Simulation summary

- trigonal HfNbN2 in P-3m1: DFT (PBEsol) shear modulus 141 GPa, tensile modulus 365 GPa